ABC-type thermal ALD of Rh on Rh(111) (A = Rh(Me-amd)(CO)2, B = O2, C = NH3), doses: 10 Pa for 2 s then 100 Pa for 10 s then 100 Pa for 10 s, with 5 s purges, Me-amd: N,N'-dimethylacetamidinate
functional: a mean-field microkinetic model on optB88-vdW//rev-vdW-DF2 (worse than guessing on published processes)
remark: this model missed its lab check; the model has no sink for the precursor's carbon, so any that stays limits growth; no growth of Rh, with solid C favoured; that may be false, as this functional puts deposition too far uphill
net Rh atom uptake per ALD cycle at 100 °C: 0.00 atoms/nm²
net Rh atom uptake per ALD cycle at 200 °C: 0.00 atoms/nm²